Computed values

compound & symmetry & functional & remark & formation energy per atom [eV/atom] & lab value \\
\hline
W$_2$VTiN$_2$ & #44 & DFT (PBEsol) & - & -0.77 & - \\
InSbTe$_2$Se & #11 & PBEsol+D3(BJ) & doubtful: it includes the strain energy of another functional's geometry & -0.03 & - \\
Zn2SSe & P63mc & r2SCAN meta-GGA & - & -0.91 & - \\
CdO & #160 & DFT (PBEsol) & - & -1.01 & CdO (fcc, Fm-3m): formation enthalpy -258.2 kJ/mol (298 K) \\
InTa$_3$ & #123 & DFT-LDA & doubtful: it includes the strain energy of another functional's geometry & 0.03 & - \\
InCdLi$_2$ & #216 & DFT (PBEsol) & - & -0.32 & - \\
In$_5$NAs$_4$ & #160 & PET-OMAD-S (machine-learned potential) & - & -0.02 & - \\
HfGeS$_2$ & #166 & SOGGA & - & -0.95 & - \\
LN-type SnZnO$_3$ & - & HSE06 hybrid DFT & - & -1.62 & - \\
Al$_2$ScBN$_4$ & #6 & PET-MAD-S 1.6 (machine-learned potential) & - & -1.31 & - \\
InY$_2$CaS & #123 & MS0 & - & -0.98 & - \\
In5Ga2Sb3As4 & R3m & HSE06 hybrid DFT & doubtful: it includes the strain energy of another functional's geometry & -0.27 & - \\
ZrIrCuIn & F-43m & HSE06 hybrid DFT & - & -0.54 & - \\
Rh$_2$BaAsP & #107 & SOGGA & - & -0.94 & - \\
Ti$_2$NP & #160 & r2SCAN meta-GGA & - & -1.54 & - \\
WRu3 & Pm-3m & r²SCAN+SOC & - & -0.01 & - \\